With r²SCAN+rVV10, we obtain for BiCuTiO4 in Pca2_1 a cell volume per atom of 14.6 Å^3/atom. With DFT-r2SCAN, we obtain for Ba2VP4 in I-42d a total magnetic moment per atom of 0.14 μB/atom.